First-principles data

When gaseous Rh(Me-amd)(cod) (name: (1,5-cyclooctadiene)(N,N'-dimethylacetamidinato)rhodium) is calculated with binary-encounter-Bethe (BEB) theory on Hartree-Fock orbitals with an ωB97M-V threshold (remark: not checked against measurements; Hartree-Fock's electronic state may differ from DFT's), the maximum total EI cross section is 39.3 Å² and the incident electron energy at maximum ionization cross section is 76 eV. When a C atom (bonded to H, O and 2 C) of intact adsorbed iPrOH on Si(100)-p(2×2) (clean, buckled dimers) (surface concentration Γ = 0.85 nm⁻²) is calculated with PBEsol ΔSCF on r2SCAN+rVV10 geometries (remark: less sure, as electrons probably drifted into a level that the hole pulls down), the binding energy E_b of the carbon 1s level with respect to the vacuum level of the surface without adsorbates (calibrated to one measured line) is 292.29 eV. We ran ωB97M-V/SMD//B3LYP-D4 with 12 explicit outer waters on the reaction [TaO(OH)₃(H₂O)₂] + C₃H₇NO₂ ⇌ [Ta(C₃H₇NO₂)(OH)₅] + H₂O in aqueous solution (ligand, in any protonation state: β-alaninate) (remark: not checked against measurements, and ωB97M-V/SMD's mean absolute error on binding constants is 1.8 log units) and found that its logarithm of the equilibrium constant (log_10 K) at 25 °C is 1.4 and its standard Gibbs energy of reaction (Δ_rG°) at 25 °C is -8.0 kJ/mol. We ran LC-ωPBE-D3(BJ)/SMD//B3LYP-D4 on the B–O bond-breaking reaction between the borosilicate glass model cluster [B(OH)₃-OSiH₃]⁻ and OH⁻ in aqueous medium (dissociative mechanism, 3 additional explicit waters, etchant concentration 1 mol/L) (remark: this method missed its lab check; continuum solvation is poor at so high a charge) and found that its Gibbs free energy of the reactant complex relative to the separated reactants at 25 °C is 41.7 kJ/mol, its Gibbs energy of the first transition state relative to the separated reactants (B-O breaks, 25 °C) is 66.6 kJ/mol, its Gibbs free energy of the intermediate (bond cleaved, nothing in its place) relative to the separated reactants at 25 °C is 37.5 kJ/mol, its Gibbs energy of the B–O bond-forming transition state (TS2) at 25 °C measured from the reactants at infinite separation is 68.3 kJ/mol and its free energy of the product complex with respect to the isolated reactants at 25 °C is 13.8 kJ/mol. We ran HSE06-D3(BJ)//r2SCAN+rVV10 on the reaction [C4H9O3P]H* + Mo(NtBu)2(NMe2)2 → [C4H9O3P]Mo(NtBu)2(NMe2)* + HNMe2 (Mo(NtBu)2(NMe2)2 = bis(tert-butylimido)bis(dimethylamido)molybdenum) at a full inhibitor layer of butylphosphonic acid (bound by BuPO3H2 + OH* → PC4H10O3* + H2O; 5.4 per nm²), less one molecule per cell, on amorphous Al₂O₃ film surface with an areal OH density of 7.2/nm² (supercell area of 1.11 nm²) (remark: not checked against measurements; a chelated product may be lower; one patch of a glass that a learned potential made; the reference layer relaxed to a lower form; the slab has a lower form) and found that its energy change of reaction from isolated reactants to adsorbed products is -1.43 eV and its overall reaction energy, separated reactants to separated products is -1.26 eV. When a free-standing (-101) film of 8 cation layers cut from monoclinic (P21/c) Hf0.5Zr0.5O2 (Hf and Zr in alternate planes, with 4 H2O taken up on each face per 35 Å² cell) is calculated with one-shot HSE06 on r2SCAN+rVV10 orbitals and geometries (remark: the same calculation in r2SCAN+rVV10 missed its lab check), the surface formation energy (mean of both faces, relative to the crystal and free H2O at 0 K) is -0.4 J/m² and the E_ads per H₂O on the clean slab (negative if exothermic) is -1.018 eV. We ran HISS on an O vacancy near the interface of amorphous Y2O3 on amorphous SiO2 (1.3 Å into the amorphous Y2O3 from interface 1, total charge +1, reaction: H in the O vacancy → the vacancy + H on a nearby anion) (remark: one path at one site in one model; not checked against measurements) and found that its E_a,fwd is 2.96 eV, its backward barrier is 0.21 eV and its energy of reaction (final minus initial state) is 2.75 eV. We ran transition-state theory on rev-vdW-DF2//r2SCAN+rVV10 on HfCl4 adsorbed on a full inhibitor layer of thiophene (bound by thiophene → C4H4S*; 2.5 per nm²) on clean (0001) facet of Ru (supercell area of 1.57 nm²) (remark: not checked against measurements; with estimated vibrations) and found that its k_B T² d ln k_des/dT for molecular desorption at 250 °C is 0.81 eV, its log10 of the molecular desorption rate constant in s⁻¹ at 150 °C is 7.9, its log10 of the molecular desorption rate constant in s⁻¹ at 250 °C is 9.8 and its log10 of the molecular desorption rate constant in s⁻¹ at 350 °C is 11.0.